Calculated properties

crystal; symmetry; method; shear modulus [GPa]; Young's modulus [GPa]
InAlSeS2; P61; r2SCAN+rVV10; 19; 49
ZrVAs; Pnma; DFT (r2SCAN); 96; 236
Mg₂Ge₃O₈; P6₃mc; r2SCAN+U; 79; 204
BaV₄O₉; P4/n; r2SCAN+U; 33; 81
half-Heusler FeTiTe; -; r2SCAN+rVV10; 85; 217
AlSiSe₃; P3̄1m; r2SCAN+D4; 20; 51
CaNiF₆; R3̄; r2SCAN+U+rVV10; 20; 51
Y₈Ge₅Sb; I4̄; DFT (r2SCAN); 42; 104